| formula | symmetry | case | method | result |
|---|---|---|---|---|
| rock-salt YSb | Fm-3m | - | DFT (LDA) | density of states N(E) averaged over approximately E_F ± 0.4 eV 0.157 states/eV per atom |
| Al5P3As2 | Imm2 | (1 0 0) face, 7.9 Å film | PET-MAD-S 1.6 (machine-learned potential) | E_surf 0.91 J/m2 |